α-cristobalite SiO2(101) slab with Si-H coverage of 4.9/nm², surface O atom (bonded to 2 Si, and to Al of the adsorbate; 0.1 Å above the adsorbate-free surface's top heavy atom) beside intact adsorbed AlCl3, coverage = 0.61/nm2 by PBEsol ΔSCF on r2SCAN+rVV10 geometries (remark: its lab check passed, but had no case like this) -> core-level O 1s binding energy (from the vacuum level of the adsorbate-free surface, calibrated to one measured line) 538.93 eV, core-level O 1s binding-energy shift (relative to the substrate's own line) 1.22 eV
pristine aluminum (111) substrate, O atom (in C5O5W; bonded to C; one of 5 alike) of the adsorbed product of the step W(CO)6 → W(CO)5* + CO*, coverage = 0.91/nm2 by RPBE ΔSCF on r2SCAN+rVV10 geometries (remark: its lab check passed, but had no case like this; the product may have lower forms) -> core-level O 1s binding energy (from the Fermi level, calibrated to one measured line) 532.60 eV
Ru(0001) with one hcp-bound O atom per four top-layer Ru atoms (2×2 periodicity), surface O atom (bonded to 3 Ru, and to Ru of the adsorbate; 0.1 Å above the adsorbate-free surface's top heavy atom) beside intact adsorbed (benzene)(1,3-cyclohexadiene)ruthenium, coverage = 0.99/nm2 by RPBE ΔSCF on r2SCAN+rVV10 geometries (remark: its lab check passed, but had no case like this; partly dissociated, with a bond stretched by over 18%; at best metastable, as a reacted form is lower) -> core-level O 1s binding energy (from the Fermi level, calibrated to one measured line) 530.40 eV
hydroxylated anatase TiO2(001) at a terminal OH coverage of 4.7 nm⁻², surface O atom (bonded to 2 Ti, and to Hf of the adsorbate; 1.1 Å below the adsorbate-free surface's top heavy atom) beside intact adsorbed HfCl4, coverage = 0.78/nm2 by HSE06 ΔSCF on r2SCAN+rVV10 geometries (remark: its lab check passed, but had no case like this; the real surface's full reconstruction is left out) -> core-level O 1s binding energy (from the vacuum level of the adsorbate-free surface, calibrated to one measured line) 535.97 eV, core-level O 1s binding-energy shift (relative to the substrate's own line) 0.21 eV
F-covered Si(100)-p(2×1) with all dimers doubly occupied (one F per dimer Si), O atom (in CO2; bonded to C) of reacted CO2 (inserted into a surface Si-Si bond), coverage = 0.85/nm2 by r2SCAN ΔSCF on r2SCAN+rVV10 geometries (remark: other products may be lower; less sure, as electrons probably drifted into a level that the hole pulls down) -> core-level O 1s binding energy (from the vacuum level of the adsorbate-free surface, calibrated to one measured line) 537.24 eV
hydroxylated hexagonal La2O3(0001) (10.0 OH/nm²), surface O atom (bonded to 2 La, and to Ta of the adsorbate; level with the adsorbate-free surface's top heavy atom) beside the adsorbed product of the step O-H* + O-Ta(NMe2)4* → (O)2Ta(NMe2)3* + HNMe2 (earlier: Ta(NMe2)5 binds at O-H and loses NMe2 as HNMe2), coverage = 0.83/nm2 by HSE06 ΔSCF on r2SCAN+rVV10 geometries (remark: its lab check passed, but had no case like this; one of several forms of this termination; the surface is metastable, as it has a lower form; the product may have lower forms; a little less sure, as it converged slowly) -> core-level O 1s binding energy (from the vacuum level of the adsorbate-free surface, calibrated to one measured line) 532.66 eV
bare (010) face of beta-Ga2O3, surface O atom (bonded to 2 Ga, and to Hf of the adsorbate; 0.5 Å above the adsorbate-free surface's top heavy atom) beside intact adsorbed HfCl4, coverage = 0.73/nm2 by r2SCAN ΔSCF on r2SCAN+rVV10 geometries (remark: its lab check passed, but had no case like this; the surface is metastable, as it has a lower form; at best metastable, as a reacted form is lower; a bond of the surface opens) -> core-level O 1s binding energy (from the vacuum level of the adsorbate-free surface, calibrated to one measured line) 537.25 eV, core-level O 1s binding-energy shift (relative to the substrate's own line) 0.91 eV, initial-state part of the O 1s shift (relative to the substrate's own line) 1.08 eV, final-state (screening) part of the O 1s shift (relative to the substrate's own line) -0.17 eV
monoclinic HfO2(001) hydroxylated to 7.6 bridged OH groups/nm², O atom (in MoO2; bonded to Mo, and to Hf of the surface) of the adsorbed product of the step O-H* + O-MoO2Cl* → (O)2MoO2* + HCl (earlier: MoO2Cl2 binds at O-H and loses Cl as HCl), coverage = 0.95/nm2 by r2SCAN ΔSCF on r2SCAN+rVV10 geometries (remark: its lab check passed, but had no case like this; the product may have lower forms) -> core-level O 1s binding energy (from the vacuum level of the adsorbate-free surface, calibrated to one measured line) 535.61 eV, core-level O 1s binding-energy shift (relative to the substrate's own line) 0.31 eV, initial-state part of the O 1s shift (relative to the substrate's own line) 0.51 eV, final-state (screening) part of the O 1s shift (relative to the substrate's own line) -0.20 eV
pristine platinum (111) substrate, O atom (bonded to 3 Pt of the surface) of adsorbed atomic O, coverage = 0.94/nm2 by r2SCAN ΔSCF on r2SCAN+rVV10 geometries -> core-level O 1s binding energy (from the Fermi level, calibrated to one measured line) 529.90 eV
Pt(111)/monoclinic HfO2(010)/Pt(111) stack, O atom (bonded to 3 Hf at 2.03 to 2.16 Å; 0.5 Å from the defect's centre; 3.7 Å into the monoclinic HfO2(010) from the electrode's outer plane) at an O vacancy (4.1 Å into the monoclinic HfO2(010) from the electrode's outer plane) in a stack by LAK ΔSCF on r2SCAN geometries (remark: atoms' shifts narrowly missed their lab check; one small model of the interface; atoms move off their sites; the defect has rebonded away from its first site; the oxide's binding energies are probably too high) -> core-level O 1s binding energy (from the Fermi level, calibrated to one measured line) 530.28 eV
hydroxylated α-Al2O3(0001), with 15.3 bridging OH per nm², O atom (in C4H10O2Si; bonded to C and Si; accepting an H bond from O; one of 2 alike) of the adsorbed product of the step O-H* + O-Si(OEt)3* → (O)2Si(OEt)2* + EtOH (earlier: Si(OEt)4 binds at O-H and loses OEt as EtOH), coverage 0.73 per nm² by HSE06 ΔSCF on r2SCAN+rVV10 geometries (remark: its lab check passed, but had no case like this; the product may have lower forms) -> core-level O 1s binding energy (from the vacuum level of the adsorbate-free surface, calibrated to one measured line) 536.62 eV, core-level O 1s binding-energy shift (relative to the substrate's own line) 2.46 eV
Si0.5Ge0.5(100) with every Si–Ge dimer saturated by OH (on Si) and H (on Ge), adjacent dimers in a row oppositely oriented, surface O atom (bonded to H and Si, and to Zn of the adsorbate; 0.1 Å below the adsorbate-free surface's top heavy atom) beside reacted ZnEt2 (split into C2H5Zn (on Ge and O) and C2H5 (on Si)), coverage = 0.82/nm2 by HSE06 ΔSCF on r2SCAN+rVV10 geometries (remark: its lab check passed, but had no case like this; one random arrangement of the alloy; other products may be lower) -> core-level O 1s binding energy (from the vacuum level of the adsorbate-free surface, calibrated to one measured line) 537.08 eV